Pb3CdS2Se2 (R3m, No. 160), (11-20) biaxial strain, ε∥ = -2.25%, ε⊥ = 0 | DFT-r2SCAN | harmonic mean of the directional hole effective masses 0.282 mₑ | E(ε) − E(0) 12.31 meV atom⁻¹ | mean in-plane stress σ∥ (positive = tensile) -3.380 GPa
B8 baria, at p = 8 GPa | DFT-r2SCAN (remark: doubtful: two programs disagree under PBEsol) | harmonic mean of the directional hole effective masses 1.068 mₑ